Calculated properties

Q: What does a learned potential, at 300 K with vibrations, on a structure that the potential relaxed and DFT didn't give for ordered Mg₀.₅Zn₂.₅Ir (P4/mmm)?
A: The volume at 300 K with vibrations by a learned potential is 14.16 Å³ per atom.

Task: estimate the a learned potential, at 300 K with vibrations, on a structure that the potential relaxed and DFT didn't result for In₅Al₇O₁₈ (P3̄1m).
Answer: volume at 300 K with vibrations by a learned potential 10.46 Å³ per atom